Relaxed structures from a DFT study of MoOCl2 adsorbed on Si-terminated Mo3Si(110) precovered with 17.7 Si per nm²

They can include metastable forms and reference structures, such as a clean host or a free molecule. Learned potentials proposed many of the starting structures, and made any amorphous part.

A slab (Cl2Mo49OSi48), relaxed in rev-vdW-DF2 with the first 32 atoms held:
100
Lattice="11.9807 0 0 -3.9936 11.2955 0 0 0 25" pbc="T T F"
Si 5.99 0 6
Si 9.984 1.412 6
Si 1.997 2.824 6
Si 5.99 4.236 6
Si -1.997 5.648 6
Si 1.997 7.06 6
Si 5.99 8.472 6
Si -1.997 9.884 6
Mo 0.499 0.706 6.865
Mo 3.494 0.706 6.865
Mo -0.499 3.53 6.865
Mo 8.486 3.53 6.865
Mo 4.493 6.354 6.865
Mo 7.488 6.354 6.865
Mo 0.499 9.178 6.865
Mo 3.494 9.178 6.865
Mo 7.987 0.706 7.729
Mo 5.99 2.118 7.729
Mo 3.994 3.53 7.729
Mo 1.997 4.942 7.729
Mo 0 6.354 7.729
Mo -1.997 7.766 7.729
Mo 7.987 9.178 7.729
Mo 5.99 10.589 7.729
Mo 1.498 2.118 8.594
Mo 10.483 2.118 8.594
Mo 6.489 4.942 8.594
Mo 9.485 4.942 8.594
Mo 2.496 7.766 8.594
Mo 5.491 7.766 8.594
Mo -1.498 10.589 8.594
Mo 1.498 10.589 8.594
Si -0.011 4.235 9.444
Si 4.002 5.661 9.43
Si 0 8.484 9.449
Si 0.007 0.009 9.48
Si 3.978 1.394 9.47
Si 7.992 2.824 9.456
Si 7.97 7.045 9.453
Si 3.982 9.861 9.458
Mo 6.527 0.741 10.318
Mo 9.457 0.659 10.3
Mo 5.461 3.472 10.283
Mo 2.513 3.55 10.289
Mo 1.448 6.312 10.285
Mo -1.481 6.421 10.303
Mo -2.559 9.142 10.287
Mo 6.524 9.216 10.334
Mo 9.988 3.519 11.149
Mo -0.005 2.132 11.155
Mo 7.983 4.92 11.161
Mo 6 6.338 11.174
Mo 3.975 7.723 11.19
Mo 1.975 9.152 11.181
Mo 0.012 10.581 11.153
Mo 1.978 0.703 11.263
Mo 3.508 5.067 12.037
Mo 0.439 4.857 12.126
Mo 4.479 10.461 12.106
Mo 4.399 2.056 12.174
Mo 7.561 2.195 12.231
Mo 8.414 7.739 12.177
Mo -0.454 7.797 12.173
Mo 7.518 10.696 12.306
Si -1.948 5.698 12.646
Si -1.986 9.754 12.646
Si 9.941 1.331 12.734
Si 2.075 2.979 12.741
Si 5.834 4.149 12.705
Si 1.885 6.965 12.733
Si 6.032 8.463 12.72
Si 6.086 0.143 12.762
Si 7.445 5.833 13.482
Si 3.227 8.944 13.503
Si 0.741 9.608 13.509
Si 3.271 0.379 13.552
Si 4.8 6.414 13.636
Si 0.586 1.161 13.737
Si -0.716 3.178 13.712
Si 8.889 3.697 13.696
Si 8.09 0.59 14.364
Si 2.418 5.189 14.364
Si 8.438 9.649 14.433
Si 5.876 10.293 14.425
Si 5.972 2.285 14.452
Si 3.626 2.659 14.723
Si -1.2 6.592 14.688
Si 8.404 7.389 15.024
Si 0.24 4.737 15.157
Si 6.284 4.674 15.22
Si 2.568 7.517 15.264
Si 1.964 11.234 15.306
O 3.415 4.24 15.403
Si 6.058 7.956 15.41
Si 0.18 8.333 15.392
Si -1.394 10.273 15.376
Si 1.939 1.27 15.796
Mo 4.474 6.158 16.147
Cl 5.542 7.996 17.579
Cl 3.764 5.347 18.211

A slab (Cl2Mo49OSi48, net moment 0.2 μB), relaxed in rev-vdW-DF2 with the first 32 atoms held:
100
Lattice="11.9807 0 0 -3.9936 11.2955 0 0 0 25" pbc="T T F"
Si 5.99 0 6
Si 9.984 1.412 6
Si 1.997 2.824 6
Si 5.99 4.236 6
Si -1.997 5.648 6
Si 1.997 7.06 6
Si 5.99 8.472 6
Si -1.997 9.884 6
Mo 0.499 0.706 6.865
Mo 3.494 0.706 6.865
Mo -0.499 3.53 6.865
Mo 8.486 3.53 6.865
Mo 4.493 6.354 6.865
Mo 7.488 6.354 6.865
Mo 0.499 9.178 6.865
Mo 3.494 9.178 6.865
Mo 7.987 0.706 7.729
Mo 5.99 2.118 7.729
Mo 3.994 3.53 7.729
Mo 1.997 4.942 7.729
Mo 0 6.354 7.729
Mo -1.997 7.766 7.729
Mo 7.987 9.178 7.729
Mo 5.99 10.589 7.729
Mo 1.498 2.118 8.594
Mo 10.483 2.118 8.594
Mo 6.489 4.942 8.594
Mo 9.485 4.942 8.594
Mo 2.496 7.766 8.594
Mo 5.491 7.766 8.594
Mo -1.498 10.589 8.594
Mo 1.498 10.589 8.594
Si -0.002 4.232 9.439
Si 0.004 0.003 9.459
Si 3.978 1.389 9.457
Si 7.984 2.836 9.465
Si 4.007 5.663 9.47
Si 7.971 7.037 9.459
Si 0.003 8.474 9.454
Si 3.975 9.842 9.469
Mo 6.531 0.742 10.299
Mo 9.448 0.657 10.282
Mo 5.47 3.473 10.283
Mo 2.543 3.571 10.283
Mo 1.486 6.312 10.307
Mo -1.469 6.411 10.308
Mo -2.555 9.135 10.276
Mo 6.514 9.216 10.314
Mo -0.02 2.107 11.146
Mo 9.973 3.522 11.122
Mo 1.965 0.688 11.207
Mo 7.994 4.934 11.202
Mo 5.994 6.336 11.172
Mo 1.97 9.131 11.183
Mo -0.001 10.569 11.169
Mo 3.983 7.704 11.27
Mo 4.397 2.026 12.105
Mo 0.422 4.824 12.063
Mo 8.441 7.718 12.147
Mo 4.439 10.492 12.103
Mo 3.571 4.979 12.224
Mo -0.43 7.762 12.181
Mo 7.554 2.184 12.265
Mo 7.515 10.685 12.277
Si -1.973 9.72 12.628
Si 6.062 0.118 12.729
Si 9.918 1.318 12.694
Si 1.984 2.94 12.682
Si 5.901 4.128 12.714
Si -1.966 5.707 12.686
Si 1.874 6.848 12.825
Si 6.072 8.549 12.751
Si 3.225 0.431 13.546
Si 7.204 6.031 13.517
Si 3.212 8.936 13.485
Si 0.7 9.616 13.486
Si 0.594 1.136 13.627
Si -0.817 3.21 13.579
Si 4.801 6.65 13.69
Si 8.824 3.71 13.764
Si 8.028 0.585 14.363
Si 5.889 2.171 14.41
Si 3.703 3.164 14.378
Si 5.938 10.489 14.379
Si -3.43 9.732 14.468
Si 2.874 5.42 14.716
Si 0.591 4.735 14.771
Si -1.251 6.351 14.829
Si 8.348 7.451 15.051
Si 6.674 4.315 15.221
Si 2.278 7.809 15.296
Si 5.997 8.21 15.263
Si -0.097 8.323 15.261
Si 1.882 11.242 15.314
Si 1.534 2.482 15.417
Si -1.334 10.524 15.557
O 5.726 5.192 16.231
Mo 4.322 6.593 16.283
Cl 3.224 8.673 17.25
Cl 3.242 5.467 18.035

A slab (Cl2Mo49OSi48), relaxed in rev-vdW-DF2 with the first 32 atoms held:
100
Lattice="11.9807 0 0 -3.9936 11.2955 0 0 0 25" pbc="T T F"
Si 5.99 0 6
Si 9.984 1.412 6
Si 1.997 2.824 6
Si 5.99 4.236 6
Si -1.997 5.648 6
Si 1.997 7.06 6
Si 5.99 8.472 6
Si -1.997 9.884 6
Mo 0.499 0.706 6.865
Mo 3.494 0.706 6.865
Mo -0.499 3.53 6.865
Mo 8.486 3.53 6.865
Mo 4.493 6.354 6.865
Mo 7.488 6.354 6.865
Mo 0.499 9.178 6.865
Mo 3.494 9.178 6.865
Mo 7.987 0.706 7.729
Mo 5.99 2.118 7.729
Mo 3.994 3.53 7.729
Mo 1.997 4.942 7.729
Mo 0 6.354 7.729
Mo -1.997 7.766 7.729
Mo 7.987 9.178 7.729
Mo 5.99 10.589 7.729
Mo 1.498 2.118 8.594
Mo 10.483 2.118 8.594
Mo 6.489 4.942 8.594
Mo 9.485 4.942 8.594
Mo 2.496 7.766 8.594
Mo 5.491 7.766 8.594
Mo -1.498 10.589 8.594
Mo 1.498 10.589 8.594
Si 3.99 9.859 9.45
Si 0.007 0.008 9.469
Si 3.97 1.403 9.468
Si 8.003 2.843 9.456
Si -0.002 4.232 9.456
Si 4.011 5.658 9.459
Si 7.975 7.045 9.455
Si 0.007 8.492 9.457
Mo 9.466 0.65 10.299
Mo 6.521 0.759 10.275
Mo 5.459 3.471 10.299
Mo 2.542 3.576 10.295
Mo 1.472 6.295 10.297
Mo -1.453 6.417 10.287
Mo -2.558 9.134 10.282
Mo 6.524 9.22 10.316
Mo 1.97 0.695 11.237
Mo -0.002 2.132 11.16
Mo 10.011 3.561 11.175
Mo 8.01 4.956 11.178
Mo 6.003 6.358 11.184
Mo 3.985 7.738 11.193
Mo 1.995 9.175 11.152
Mo 0.013 10.62 11.177
Mo -0.441 7.858 12.12
Mo 4.436 10.45 12.125
Mo 4.458 2.067 12.238
Mo 7.602 2.171 12.151
Mo 0.473 4.882 12.216
Mo 3.555 5.037 12.181
Mo 8.394 7.7 12.17
Mo 7.516 10.669 12.278
Si -2.035 9.735 12.62
Si 6.105 0.111 12.678
Si 9.929 1.283 12.726
Si 2.043 2.951 12.667
Si 5.923 4.131 12.679
Si -1.904 5.792 12.669
Si 1.889 7.018 12.673
Si 6.063 8.511 12.756
Si 0.76 9.604 13.471
Si 3.192 0.431 13.565
Si 0.557 1.152 13.639
Si -0.933 3.189 13.571
Si 7.271 5.846 13.594
Si 4.87 6.556 13.635
Si 3.28 8.829 13.571
Si 8.682 3.832 13.665
Si 8.063 0.568 14.342
Si 6.262 2.265 14.346
Si 5.905 10.363 14.418
Si 3.923 3.851 14.462
Si 2.149 5.466 14.479
Si 8.442 9.732 14.514
Si -1.684 6.362 14.929
Si -0.129 8.093 15.027
Si 1.766 2.642 15.145
Si 0.1 4.551 15.143
Si 8.091 7.465 15.056
Si 1.897 11.088 15.17
Si 5.651 8.057 15.386
Si -1.257 10.193 15.386
Si 2.287 7.724 15.5
Mo 4.132 1.631 15.612
Si 5.953 4.087 15.856
O -0.773 11.218 16.538
Cl 2.196 2.544 17.297
Cl 5.49 2.508 17.543

A slab (Cl2Mo49OSi48), relaxed in rev-vdW-DF2 with the first 32 atoms held:
100
Lattice="11.9807 0 0 -3.9936 11.2955 0 0 0 25" pbc="T T F"
Si 5.99 0 6
Si 9.984 1.412 6
Si 1.997 2.824 6
Si 5.99 4.236 6
Si -1.997 5.648 6
Si 1.997 7.06 6
Si 5.99 8.472 6
Si -1.997 9.884 6
Mo 0.499 0.706 6.865
Mo 3.494 0.706 6.865
Mo -0.499 3.53 6.865
Mo 8.486 3.53 6.865
Mo 4.493 6.354 6.865
Mo 7.488 6.354 6.865
Mo 0.499 9.178 6.865
Mo 3.494 9.178 6.865
Mo 7.987 0.706 7.729
Mo 5.99 2.118 7.729
Mo 3.994 3.53 7.729
Mo 1.997 4.942 7.729
Mo 0 6.354 7.729
Mo -1.997 7.766 7.729
Mo 7.987 9.178 7.729
Mo 5.99 10.589 7.729
Mo 1.498 2.118 8.594
Mo 10.483 2.118 8.594
Mo 6.489 4.942 8.594
Mo 9.485 4.942 8.594
Mo 2.496 7.766 8.594
Mo 5.491 7.766 8.594
Mo -1.498 10.589 8.594
Mo 1.498 10.589 8.594
Si -0.002 4.232 9.439
Si 0.004 0.003 9.459
Si 3.978 1.389 9.456
Si 7.984 2.836 9.465
Si 4.007 5.663 9.471
Si 7.971 7.037 9.459
Si 0.003 8.474 9.454
Si 3.975 9.842 9.469
Mo 6.531 0.742 10.299
Mo 9.448 0.657 10.281
Mo 5.47 3.473 10.283
Mo 2.543 3.571 10.283
Mo 1.485 6.312 10.307
Mo -1.469 6.412 10.308
Mo -2.555 9.135 10.276
Mo 6.514 9.216 10.314
Mo -0.021 2.107 11.146
Mo 9.973 3.523 11.122
Mo 1.965 0.689 11.207
Mo 7.994 4.934 11.202
Mo 5.994 6.336 11.172
Mo 1.97 9.131 11.183
Mo -0.001 10.569 11.169
Mo 3.983 7.704 11.271
Mo 4.397 2.026 12.104
Mo 0.423 4.825 12.064
Mo 8.441 7.718 12.147
Mo 4.439 10.492 12.103
Mo 3.571 4.978 12.223
Mo -0.43 7.762 12.18
Mo 7.554 2.183 12.264
Mo 7.515 10.686 12.277
Si -1.973 9.72 12.627
Si 6.062 0.118 12.727
Si 9.917 1.318 12.694
Si 1.984 2.94 12.683
Si 5.901 4.128 12.715
Si -1.966 5.707 12.686
Si 1.874 6.848 12.825
Si 6.072 8.549 12.752
Si 3.227 0.431 13.546
Si 7.204 6.031 13.517
Si 3.212 8.937 13.486
Si 0.7 9.616 13.486
Si 0.595 1.136 13.627
Si -0.817 3.21 13.577
Si 4.8 6.649 13.69
Si 8.825 3.709 13.762
Si 8.027 0.584 14.363
Si 5.889 2.171 14.41
Si 3.703 3.164 14.378
Si 5.94 10.491 14.38
Si -3.431 9.732 14.467
Si 2.871 5.419 14.716
Si 0.589 4.734 14.772
Si -1.254 6.349 14.83
Si 8.346 7.452 15.051
Si 6.672 4.316 15.222
Si 2.275 7.809 15.296
Si 5.994 8.21 15.262
Si -0.101 8.323 15.26
Si 1.882 11.24 15.313
Si 1.533 2.481 15.417
Si -1.336 10.525 15.557
O 5.722 5.192 16.23
Mo 4.318 6.593 16.282
Cl 3.224 8.678 17.247
Cl 3.238 5.474 18.036

A slab (Cl2Mo49OSi48), relaxed in rev-vdW-DF2 with the first 32 atoms held:
100
Lattice="11.9807 0 0 -3.9936 11.2955 0 0 0 25" pbc="T T F"
Si 5.99 0 6
Si 9.984 1.412 6
Si 1.997 2.824 6
Si 5.99 4.236 6
Si -1.997 5.648 6
Si 1.997 7.06 6
Si 5.99 8.472 6
Si -1.997 9.884 6
Mo 0.499 0.706 6.865
Mo 3.494 0.706 6.865
Mo -0.499 3.53 6.865
Mo 8.486 3.53 6.865
Mo 4.493 6.354 6.865
Mo 7.488 6.354 6.865
Mo 0.499 9.178 6.865
Mo 3.494 9.178 6.865
Mo 7.987 0.706 7.729
Mo 5.99 2.118 7.729
Mo 3.994 3.53 7.729
Mo 1.997 4.942 7.729
Mo 0 6.354 7.729
Mo -1.997 7.766 7.729
Mo 7.987 9.178 7.729
Mo 5.99 10.589 7.729
Mo 1.498 2.118 8.594
Mo 10.483 2.118 8.594
Mo 6.489 4.942 8.594
Mo 9.485 4.942 8.594
Mo 2.496 7.766 8.594
Mo 5.491 7.766 8.594
Mo -1.498 10.589 8.594
Mo 1.498 10.589 8.594
Si 3.992 9.861 9.448
Si 0.007 0.006 9.467
Si 3.972 1.405 9.462
Si 8.003 2.848 9.463
Si -0.003 4.232 9.456
Si 4.014 5.659 9.458
Si 7.969 7.037 9.467
Si 0.005 8.491 9.456
Mo 9.467 0.65 10.299
Mo 6.528 0.761 10.274
Mo 5.461 3.473 10.298
Mo 2.537 3.577 10.296
Mo 1.466 6.3 10.295
Mo -1.462 6.415 10.289
Mo -2.56 9.131 10.28
Mo 6.525 9.217 10.316
Mo 1.997 9.177 11.147
Mo 1.973 0.699 11.226
Mo -0.003 2.13 11.155
Mo 10.013 3.561 11.176
Mo 8.008 4.949 11.215
Mo 5.998 6.351 11.213
Mo 3.985 7.74 11.186
Mo 0.015 10.626 11.162
Mo -0.436 7.865 12.108
Mo 4.436 10.452 12.122
Mo 4.453 2.076 12.219
Mo 7.595 2.162 12.163
Mo 0.479 4.882 12.208
Mo 3.549 5.037 12.151
Mo 8.406 7.721 12.187
Mo 7.521 10.673 12.272
Si -2.018 9.755 12.613
Si 6.096 0.111 12.673
Si 9.931 1.282 12.729
Si 2.036 2.949 12.683
Si 5.913 4.118 12.706
Si -1.894 5.801 12.677
Si 1.885 7.025 12.679
Si 6.059 8.517 12.754
Si 0.754 9.609 13.461
Si 3.217 0.432 13.566
Si 0.588 1.142 13.642
Si -0.908 3.176 13.565
Si 7.272 5.872 13.583
Si 4.81 6.595 13.633
Si 3.281 8.832 13.573
Si 8.714 3.815 13.661
Si 8.049 0.555 14.348
Si 6.241 2.261 14.378
Si 3.968 3.8 14.446
Si 2.187 5.421 14.441
Si 5.915 10.383 14.41
Si 8.421 9.666 14.476
Si -1.666 6.297 14.955
Si -0.143 8.064 14.989
Si 0.142 4.516 15.145
Si 8.102 7.429 15.103
Si 1.81 2.601 15.202
Si 1.902 11.039 15.174
Si -1.297 10.145 15.344
Si 6.131 4.455 15.432
Si 5.656 8.081 15.38
Si 2.27 7.684 15.466
Mo 4.161 1.592 15.666
O -0.866 11.199 16.488
Cl 2.281 2.628 17.356
Cl 5.525 1.833 17.596
